First-principles data

the reaction AlI2* → AlI* + I* on Al-terminated D023-ZrAl3(110) was studied in optB88-vdW//rev-vdW-DF2 (remark: the same calculation in rev-vdW-DF2 missed its lab check), where its activation barrier from the adsorbed reactant equals 0.16 eV.

Within RPBE//rev-vdW-DF2, the reaction Ir(EtCp)(chd)* → Ir(EtCp)* + chd* on Ir(111) precovered with 5.6 CO per nm² (1.61 nm² cell, chd: 1,3-cyclohexadiene) (remark: the barrier may be too high, as the path starts above the reactants' lowest state; DFT didn't follow the whole path; the reactant is unbound in this method, so this means little) is found to have an activation barrier from the adsorbed reactant of 2.05 eV.

Within r²SCAN+rVV10//rev-vdW-DF2, the reaction Pt(CH3)2(cod)* → Pt(CH3)(cod)* + CH3* on Pt(111) (cod: 1,5-cyclooctadiene) (remark: the same calculation in rev-vdW-DF2 missed its lab check; it probably has a faster way to split) is found to have an activation barrier from the adsorbed reactant of 0.59 eV and an energy of the transition state relative to the gas-phase reactant of -2.08 eV.

Within r²SCAN+rVV10//rev-vdW-DF2, the elementary step SiCl₄* → SiCl₃* + Cl* on the Si termination of TaSi₂(10-12) at 15.7 nm⁻² F precoverage (surface cell area 1.53 nm²) (remark: the same calculation in rev-vdW-DF2 missed its lab check on clean surfaces' barriers; the surface itself rearranges; the layer rearranges into a lower form than its reference; the layer has a lower arrangement that the search missed; the barrier may be far too high, as the path may not begin at the reactant's lowest pose; counts from the reactant's rearranged layer; the top may be too high, as its layer is in a higher form than the reactant's; the search may have missed a lower arrangement of the layer; may include a further rebuilding of the surface) is found to have an activation barrier from the adsorbed reactant of 2.09 eV.

Within rev-vdW-DF2, the reaction TiCpCl3* → TiCl3* + (Cp)* on Al-terminated Al3Ti(110) precovered with 17.1 Al per nm² (1.4 nm² cell) (remark: this method missed its lab check on clean surfaces' barriers; the barrier may be too high, as the path starts above the reactants' lowest state; DFT didn't follow the whole path) is found to have an activation barrier from the adsorbed reactant of 1.36 eV and an energy of the transition state relative to the gas-phase reactant of 0.59 eV.

the reaction Al(acac)Cl* → AlCl* + acac* on Al/Ru-terminated RuAl(110) (acac: acetylacetonate) was studied in rev-vdW-DF2 (remark: this method missed its lab check; DFT didn't follow the whole path), where its activation barrier from the adsorbed reactant equals 0.69 eV.

Within RPBE//rev-vdW-DF2, the reaction HCl* → Cl* + H* on Ru/Si-terminated CsCl-type RuSi(110) precovered with 6.2 P per nm² (0.97 nm² cell) is found to have an activation barrier from the adsorbed reactant of 0.44 eV and an energy of the transition state relative to the gas-phase reactant of 0.54 eV.

Within r²SCAN+rVV10//rev-vdW-DF2, the reaction HCOOH* → HCOO* + H* on Ru(10-15) precovered with 1.2 dmpd per nm² (1.69 nm² cell, dmpd: 2,4-dimethylpentadienyl) (remark: the same calculation in rev-vdW-DF2 missed its lab check on clean surfaces' barriers) is found to have an activation barrier from the adsorbed reactant of 0.42 eV and a reverse activation barrier from the separately adsorbed products of 1.73 eV.